First-principles data

crystal, symmetry, case, theory, remark, result
Ti₃WCo₂ (110), "P4/mmm, No. 123", 8.6 Å film, SevenNet-0 (machine-learned potential), -, surface energy 2.02 J m-2
Mg₂Nb₂O₇ (010), "C2/m, No. 12", 13.1 Å film, HSE06 hybrid DFT, -, surface energy 0.69 J m-2
Cs₅Nb₂S₄Cl₉, "Immm, No. 71", "Zr substituting for Nb, 1 in 4", MN15, -, calculated largest spacing between adjacent energy levels near the Fermi level 3.957 eV; calculated highest occupied to lowest unoccupied eigenvalue gap 3.957 eV; net magnetic moment of the simulation cell (spin only) 1 μB; highest spin moment of any atom 0.701 μB
LiIrGa2, Fm-3m, "Si substituting for Ga, 1 in 16", DFT-LDA, doubtful: it includes the strain energy of another functional's geometry, ΔE_sub -0.08 eV
ScZr₄N₅, -, "(110) surface slab, about 10 Å thick ({210} on the underlying cubic axes), with P for the outermost N", rev-vdW-DF2, -, work function φ 4.68 eV
TiW₂ (110), "I4/mmm, No. 139", 11.1 Å film, HSE06 hybrid DFT, -, calculated Eg 0.00 eV
Mo₃VTe₈, "Pmm2, No. 25", -, rVV10, -, density of electronic states g(E) within roughly 0.4 eV on either side of the Fermi level 0.396 states/eV per atom; spin polarization ratio near the Fermi energy -11.90 %; highest spin moment of any atom 0.697 μB
PtAgBi₂ (112̄0), "P3̄m1, No. 164", 8.9 Å film, DFT (PBEsol), -, calculated Eg 0.00 eV
Sr₂CuO₂ClBr, "I4mm, No. 107", -, vdW-DF3-opt2, -, calculated Eg 0.00 eV
Fe2Ge, -, "(10-10) film, about 11 Å thick, with Pt for the outermost Fe", SCAN+rVV10, -, work function φ 5.12 eV
Sr₃Al₁₁, "Immm, No. 71", "neutral Al vacancy (6-fold site), 42-atom cell", r2SCAN meta-GGA, -, density of electronic states g(E) within roughly 0.4 eV on either side of the Fermi level 0.362 states/eV per atom
SrBi₂O₆, "P3̄1m, No. 162", "neutral Bi vacancy, 27-atom cell", WC, -, net magnetic moment of the simulation cell (spin only) 3 μB; highest spin moment of any atom 0.534 μB
CaAuInGa (010), "Cmc2₁, No. 36", 5.3 Å film, PET-OMat-S (machine-learned potential), -, surface energy 0.62 J m-2
Hf₂S₂SeTe, "P1, No. 1", "P substituting for S (site 2 of 4), 1 in 8", r²SCAN+D3(BJ), -, length of lattice vector a 3.707 Å; b-axis lattice constant 6.474 Å; unit cell dimension c 12.91 Å; average nearest-neighbor distance at the 3-coordinate dopant site 2.548 Å; atomic volume change ΔΩ/Ω0 -2.339 %
RbSbO₂ (001), "C2/c, No. 15", 7.0 Å film, HSE12s+SOC, -, calculated minimum vertical band gap 3.495 eV
BaRh₂B₂, "I4/mmm, No. 139", "neutral Rh vacancy, 25-atom cell, from the pure elements", DFT (PBEsol), -, E_f 3.92 eV